Crystal, Symmetry, System, Theory, Remark, Result
K2AsHF6, "P1, no. 1", "neutral vacancy on the fluorine sublattice (site 5 of 6), supercell size: 30 atoms", LDA, -, net spin moment of the cell 1 μB; largest spin moment on one atom 0.326 μB
RbH4VO2F4, "C2/c, no. 15", "neutral vacancy on the fluorine sublattice (site 1 of 2), supercell size: 24 atoms", r2SCAN+D3(BJ), -, net spin moment of the cell 5 μB; largest spin moment on one atom 2.219 μB
HfSnSe4, "P-3m1, no. 164", "gallium dopant on a tin site, substituted fraction x = 1/6", r2SCAN+D3(BJ), "doubtful: the moment doesn't fit the electron count, so bands are partly filled on this k-mesh", net spin moment of the cell 0.810 μB; largest spin moment on one atom 0.094 μB
ilmenite-type ZnSnO3, R-3, "P substituting for Zn, 25% P", TM, -, net spin moment of the cell 0.967 μB; largest spin moment on one atom 0.326 μB
Mg2CoWO6, "R3, no. 146", "silver dopant on a magnesium site (site 1 of 2), substituted fraction x = 1/8", MS-PBEl, -, net spin moment of the cell 13 μB; largest spin moment on one atom 2.822 μB
Sc3CoAu2, "P4/mmm, no. 123", "zinc dopant on a gold site, doped with 25% zinc", vdW-DF-cx, doubtful, net spin moment of the cell 0.931 μB
8H-ZnS, P63mc, "Bi substituting for S (site 1 of 4), 1 in 32", GGA-PBEsol, "doubtful: the moment doesn't fit the electron count, so bands are partly filled on this k-mesh", net spin moment of the cell 0.556 μB; largest spin moment on one atom 0.127 μB
Cs2NaFeBr6, I4/mmm, "neutral Br vacancy, 30-atom cell", r²SCAN, not the ground state, net spin moment of the cell 14 μB; largest spin moment on one atom 3.949 μB